- boron nitride (P-6m2), nanosheet, number of layers: 1: r²SCAN+rVV10 EA 0.9 eV; vs measured: BN (cubic, F-43m): electron affinity = -0.3 eV
- diamond (carbon), (1 1 1)-oriented surface, 16.4-Å-thick slab passivated with hydrogen: LDA EA 1.0 eV
- ZrTiO4 (I-4m2), (100) surface, 5.9 Å film: PBEsol EA 4.1 eV
- Sn3SeS2O3, nanosheet: r²SCAN+D3(BJ) (remark: doubtful) EA 4.4 eV